Computed values

Formula	Space group	System	Functional	Remark	Result
amorphous phase of In-Ga-Zn-O with 1:1:4 cation stoichiometry	-	O atom (bonded to 1 Ga and 3 Zn; 3.05 Å from the defect) at an O vacancy holding one H (charge +1; as H on metal; the missing O was bonded to 4 Zn; nearest metals Zn at 1.9 Å, Zn at 2.1 Å, Zn at 2.4 Å, Zn at 2.8 Å and Zn at 2.9 Å)	DFT (r2SCAN)	such values missed their lab check; a learned potential made the glass	¹⁷O QCC (C_Q) 2.97 MHz; EFG asymmetry parameter η 0.24
ZrO2 (polar orthorhombic Pca2₁) doped with Ga on 6.25% of the cation sublattice and charge-balanced by vacancies on 1.56% of O sites	-	(111) film at 0% biaxial strain, one quasi-random Zr30Ga2O63 cell	DFT (LDA)	not checked against measurements	calculated electronic band gap (counting any defect levels) 3.60 eV
a-InGaZnO4 at a low density of 5.53 g/cm³	-	Zn atom (bonded to 5 O; to 4 O without the defect; 2.62 Å from the defect) at interstitial H (charge +1; as a hydroxyl; nearest metals Ga at 2.4 Å, Ga at 2.6 Å, Zn at 2.6 Å, Zn at 2.9 Å and Ga at 3.0 Å)	HSE06 on r²SCAN geometries	such values missed their lab check; a learned potential made the glass	⁶⁷Zn C_Q -28.7 MHz
gaseous NCl3	-	name: nitrogen trichloride	ωB97X-D3(BJ)	-	Hirshfeld atomic charge of N -0.07 e; Hirshfeld partial charge on each chlorine atom 0.02 e
OH-terminated α-Al2O3(0001) with a bridging-OH coverage of 15.3 per nm²	-	reaction O-H* + O-SiH3* → (O)2SiH2* + H2 (later ligand exchange; following O-H* + SiH3(NiPr2) → O-SiH3* + HNiPr2; the grafted Si is bonded to one O of the surface), 1.37 nm² cell	rev-vdW-DF2//r²SCAN+rVV10	not checked against measurements	reaction energy including product desorption -0.30 eV; ΔEr to the adsorbed product state, prior to desorption -0.37 eV; desorption energy of the gaseous product 0.08 eV
Al grown pseudomorphically on Os(0001)	-	2 monolayers	r²SCAN+rVV10	-	vacuum level relative to the Fermi level 3.76 eV; minimum interatomic distance between the first monolayer and substrate Os 2.62 angstrom; QTAIM (Bader) charge per atom of the first layer 1.30 e; layer-resolved Hirshfeld spin moment per atom of the top layer, absolute value 0.00 Bohr magnetons
initially bare NiAl(110), after adsorbing 8.7 F per nm²	-	0.92 nm² cell	rev-vdW-DF2//r²SCAN+rVV10	a rebuilt layer, which a real surface needn't reach; r2SCAN+rVV10 missed its lab check on level shifts	vacuum level relative to the Fermi level 4.78 eV; shift in work function (ΔΦ) caused by the surface modification -0.11 eV
L12 scandium trialuminide	-	Re-on-Al substitution	RPBE	not checked against measurements	P_min, lowest principal value of the elastic dipole tensor Pij (P > 0 for expansion) -1.5 eV; intermediate principal elastic dipole component (sign convention: positive = expansive) -1.5 eV; largest principal value of the elastic dipole tensor (positive for lattice expansion) 0.7 eV
pristine TiN(100) against an amorphous SiO2 surface carrying 4.1 OH groups per nm²	-	initial uptake of RuO4 after the inhibitor 1,3-dimethylimidazol-2-ylidene (100 Pa; a full layer wherever it stays), precursor at 10 Pa	transition-state theory on r²SCAN+rVV10 (no better than guessing on published processes)	this method missed its lab check on sticking probabilities; first steps on ideal surfaces, not a film's selectivity; one patch of a glass that a learned potential made; the slab has a lower form; this approach missed its lab check on selectivity; uptake on SiO2 may be too high; uptake on TiN(100) is rough	log10(rate on TiN(100) / rate on SiO2) at 150 °C 9.4; log10(rate on TiN(100) / rate on SiO2) at 250 °C 8.4
alpha-cristobalite SiO2 (101) surface carrying 4.9 × 10¹⁴ NH2/cm²	-	band of the Si-N stretch of NH2 bonded to Si (mixed with the motion of the slab's own bonds; one mode per cell) at the reacting site before the step N-H* + SiMe3(NMe2) → N-SiMe3* + HNMe2, 1.6 nm² cell	r²SCAN+rVV10	one of several forms of this termination	mean length of the bonds involved in the stretch 1.706 angstrom; axial component of the bond's Cartesian interatomic force constant 22.6 eV/Å²; contribution of the assigned motion to the band 71 %
bixbyite In2O3	Ia-3	Sc on In's site, in its lowest form at each charge	hybrid DFT (HSE06)	not checked against measurements	relaxation volume for q = +1, EF at the VBM -0.6 Å^3; relaxation volume in charge state +1 with the Fermi level at the conduction band minimum 5.4 Å^3
ruthenium metal	#194	freestanding 0.7-nm-thick (10-10)-oriented thin film, 6 atomic layers, both faces Ru-terminated and cut 0.78 Å above the next layer, with 8.7 H atoms/nm² adsorbed in an ordered layer on the top face	DFT (r2SCAN)	magnetic here, unlike the bulk, perhaps spuriously; functionals differ widely on its moments	density of states at the Fermi energy per conductor atom 0.977 states/(eV atom)
unsupported 8-cation-layer (011) slab cleaved from ferroelectric o-ZrO2 (Pca21)	-	polar axis c, with 3 H2O taken up on each face and 1 × (H⁺ taken off on the positive face and H⁺ added on the negative face) per 38 Å² cell	one-shot HSE06 on r²SCAN+rVV10 orbitals and geometries	not checked against measurements; rough, as the bare film leaves this phase	ΔE per cell for H2O uptake by the bare film (ΔE < 0 is favorable) -5.846 eV
InGaZnO4 (R3m) with Hf on 25% of the Ga sites (3.1×10²¹ cm⁻³)	-	crystal with Ga and Zn in separate layers, periodic array of neutral dopants, at the undoped r2SCAN lattice, no spin-orbit coupling	DFT (r2SCAN)	the same calculation in HSE06 missed its lab check	Burstein–Moss shift ΔEBM (undoped host, rigid bands, same electron concentration) 1.984 eV; optical mass for the same number of electrons added to the frozen bands of the undoped host 0.659 m₀; rigid-band unscreened plasma energy of the pristine host at equal electron density 2.53 eV
amorphous oxide of Ga and Zn in the atomic ratio 5:1	-	Ga atom (bonded to 5 O at 1.89 to 2.00 Å), defect-free, quenched sample 1	LAK on r²SCAN geometries	such values missed their lab check; a learned potential made the glass	C_Q(⁷¹Ga) 24.7 MHz
HfO2	Pca21	Na on Hf's site, with the pure elements as reservoirs	hybrid DFT (HSE06)	a hybrid suits this metal reservoir poorly; not checked against measurements	formation energy ΔEf with the Fermi level at the center of the bandgap 6.86 eV; preferred defect charge q with the electron chemical potential at mid-gap -3 e; charge-state -1 formation energy (EF at the VB maximum) 12.94 eV; charge-state -3 formation energy (EF at the VB maximum) 15.97 eV